DFT results

Formula, Space group, System, Theory, Result
Ga3 Nd1 Pt1, "I-4m2, tetragonal", -, r²SCAN, E_f -0.81 eV per atom
Pt7 Sn1, "Fm-3m, cubic", -, "the Boltzmann equation for a metal (on r2SCAN's electron-phonon coupling, with PBEsol's spin-orbit correction)", "electronic mean free path ℓ at T = 300 K from r²SCAN, with any spin–orbit coupling correction included 3.8 nm; phonon contribution to the electrical resistivity at 300 K at the r2SCAN level, with any spin-orbit coupling (SOC) correction included 33.30 micro-ohm cm; r2SCAN resistivity of a square wire of width 8 nm at 300 K, including any spin-orbit correction 44.6 micro-ohm cm; Drude relaxation time at 300 K (r2SCAN, with any spin-orbit correction) 10.0 fs; maximum-to-minimum directional resistivity ratio from r2SCAN with any spin-orbit coupling correction 1.00; phonon-limited resistivity at 300 K along the most conductive direction (r2SCAN, with any spin-orbit correction) 33.30 micro-ohm cm"
KNiIO6 (potassium nickel(IV) periodate), "P312, trigonal", "temperature: 300, mass of: K, mass: 85.5", "Boltzmann equation in r2SCAN+U, with K's mass set to 85.5", "orientation-averaged phonon thermal conductivity at 300 K from the Boltzmann transport equation using r²SCAN+U and a modified mass for one element 8.18 W/m-K; lattice thermal conductivity along the most conductive direction at 300 K from the Boltzmann transport equation (r2SCAN+U, atomic mass of one element changed) 11.56 W/m-K; smallest principal value of the lattice thermal conductivity tensor at 300 K from the Boltzmann transport equation with r²SCAN+U and a modified mass for one element 1.40 W/m-K; r²SCAN+U Boltzmann-transport phonon thermal conductivity anisotropy factor (maximum/minimum) at 300 K with one element's atomic mass altered 8.23; r2SCAN+U BTE mean phonon thermal conductivity κ_ph at 300 K with no isotope disorder and the mass of one element substituted 8.32 W/m-K; average frequency-normalised phonon broadening at 300 K from Boltzmann transport in r2SCAN+U with a modified mass for one element 0.80 %"
GeTe2 (germanium ditelluride), "P21/c, monoclinic", "temperature: 900, bands: hse06, carriers: holes, doping: 19", strained cells' stresses (r2SCAN+rVV10), longitudinal modulus M passed to AMSET 24 GPa
C1 Ga1 Hf3, "Cmcm, orthorhombic", -, "the Boltzmann equation for a metal (on r2SCAN's electron-phonon coupling, with PBEsol's spin-orbit correction)", "electronic mean free path ℓ at T = 300 K from r²SCAN, with any spin–orbit coupling correction included 5.1 nm; phonon contribution to the electrical resistivity at 300 K at the r2SCAN level, with any spin-orbit coupling (SOC) correction included 28.92 micro-ohm cm; r2SCAN resistivity of a square wire of width 8 nm at 300 K, including any spin-orbit correction 20.4 micro-ohm cm; Drude relaxation time at 300 K (r2SCAN, with any spin-orbit correction) 9.7 fs; maximum-to-minimum directional resistivity ratio 3.62; electron-phonon resistivity at 300 K along the direction of highest conductivity 15.37 micro-ohm cm"
ZnInGaO4, R3m, "temperature: 300, mass of: In, mass: 230.0", "Boltzmann equation in r2SCAN, with In's mass set to 230", "wave-like tunneling fraction of the lattice thermal conductivity at 300 K from the Boltzmann transport equation in r2SCAN with the mass of one element altered 1.15 %; four-phonon scattering fraction for heat-carrying modes at 300 K from the Boltzmann transport equation with r2SCAN and an altered atomic mass for one element 5.9 %; phonon mean free path at 50% cumulative lattice thermal conductivity at 300 K (BTE, r2SCAN, one element's mass changed) 143.1 nm; κ_L along a at 300 K (BTE, r2SCAN, one element's mass modified) 21.44 W/m-K; r2SCAN lattice thermal conductivity κ_lat in the b direction at 300 K from the Boltzmann transport equation with one element's mass altered 21.44 W/m-K; κ_L along c at 300 K (r2SCAN BTE, mass of one atomic species changed) 15.68 W/m-K"
Co5 Ga6, "Immm, orthorhombic", -, r²SCAN, "spin polarization of the current (negative for minority spin) 0.00 %; minimum directional plasma frequency 2.82 eV; maximum directional plasma frequency ω_p,max 3.00 eV; ρλ product 20.9 10⁻¹⁶ Ω m²; resistivity–mean free path product along the most favorable axis 19.7 10⁻¹⁶ Ω m²; (ρλ)_max (worst axis) 21.5 10⁻¹⁶ Ω m²"
As1 In1 Te3, "P21/m, monoclinic", -, r2SCANh, E_f -0.20 eV per atom
La2 O9 Si1 Ti2, "C2/m, monoclinic", -, "r2SCAN, harmonic", "frequency of the lowest-lying optic mode at the Brillouin-zone centre (r²SCAN, imaginary taken as negative) 24 1/cm; highest zone-centre mode frequency from r²SCAN, neglecting LO–TO splitting 1041 1/cm; lowest phonon frequency at cell-doubling wave vectors from r2SCAN (negative values denote imaginary modes) 37 1/cm; highest lattice vibrational frequency from the r2SCAN meta-GGA 1090 1/cm"
Bi1 Sc1 Se3, "P21/m, monoclinic", -, phonons at Γ and the response to a field (r2SCAN+rVV10), ε_static as supplied to AMSET 30.9; effective energy of the polar optical phonons 22 meV
B2 Co1 Fe4 Si1, "I4/mcm, tetragonal", -, r²SCAN, volume per atom 9.7 Å³/atom
Hg1 Li2 Si1 Te4, "I-42m, tetragonal", -, strained cells' stresses (r2SCAN), longitudinal modulus M passed to AMSET 46 GPa
Er3 S1 Tl1, "Pnma, orthorhombic", (001) slab, r²SCAN, work function φ 2.97 eV
Tl2Se (thallium(I) selenide), "P31m, trigonal", -, "r2SCAN with the gap of HSE06, with independent particles", maximum principal index of refraction at λ = 1310 nm 4.23
Cu2 Sc1 Te3, "C2/m, monoclinic", -, r2SCAN+rVV10, crystallographic density D_x 6.24 g/cc; decomposition energy (negative if stable) 9 meV per atom; cohesive energy (E_coh) 3.97 eV per atom; DOS at the Fermi level 0.38 per eV per atom
La3Au8Al3, C2/m, -, r2SCAN with the coupling to phonons, Sommerfeld constant γ from r2SCAN 24.46 mJ/(mol K²)